{"compound": "KSr7Ta2V6O24", "space_group": "No. 166", "method": "PBEsol", "G [GPa]": 116, "elastic modulus (E) [GPa]": 289}
{"compound": "MnP-type nickel monosilicide", "space_group": "No. 62", "method": "r2SCAN", "G [GPa]": 93, "elastic modulus (E) [GPa]": 239, "measured": "NiSi (Pnma): Young's modulus 132 GPa (average for polycrystalline thin film)"}
{"compound": "BaFeO2 (barium iron oxide)", "space_group": "No. 152", "method": "r2SCAN+U", "G [GPa]": 30, "elastic modulus (E) [GPa]": 80}
{"compound": "InGe2As", "space_group": "No. 122", "method": "r2SCAN+rVV10", "G [GPa]": 34, "elastic modulus (E) [GPa]": 86}
{"compound": "intermetallic NaBi", "space_group": "No. 123", "method": "r2SCAN+rVV10", "G [GPa]": 16, "elastic modulus (E) [GPa]": 41}
{"compound": "V10Si3O16", "space_group": "R-3m", "method": "r2SCAN+U", "G [GPa]": 101, "elastic modulus (E) [GPa]": 257}
{"compound": "Li2YbGeS4", "space_group": "No. 121", "method": "r2SCAN+rVV10", "G [GPa]": 26, "elastic modulus (E) [GPa]": 66}
{"compound": "BaB5O4", "space_group": "No. 31", "method": "r2SCAN", "G [GPa]": 103, "elastic modulus (E) [GPa]": 251}